TiFePt2 in Pmmn
functional: DFT (r2SCAN)
largest atomic moment: 3.16 μB
magnetisation: 0.59 T
size of the spin polarisation at Fermi level: 35 %
lead of parallel spins over the best other order: 61 meV per magnetic atom

LiAl3P2Te2 in P-4m2
functional: r²SCAN+rVV10
net moment: 0.00 μB/atom

Hf4Ir2Pd2Sn2SbAs in C2
functional: DFT (r2SCAN)
bulk modulus: 150 GPa

Ti3HCl5 in Cm, #8
functional: rev-vdW-DF2
energy of formation: -1.44 eV/atom

NiKP in P4/nmm, #129
functional: DFT (r2SCAN)
density: 2.73 g/cm³
energy above competing phases: 16 meV/atom
cohesive energy: 3.47 eV/atom
states at Fermi level: 0.72 per eV per atom

SnNi2Zr2 in P42/mnm, #136
functional: DFT (r2SCAN)
bulk modulus: 145 GPa

Pt2Sb3Te in P21
functional: r²SCAN+rVV10
density: 10.55 g/cm³
energy above competing phases: 28 meV/atom
cohesive energy: 4.33 eV/atom
states at Fermi level: 0.39 per eV per atom

chalcopyrite BeSiN2 in I-42d
functional: DFT (r2SCAN)
energy of formation: -1.40 eV/atom